Simulation summary

NaHf2VF11 in C2/m was studied in r²SCAN+SOC, where its m_orb(V) for M ∥ [0.06 0 1] equals -0.034 μB.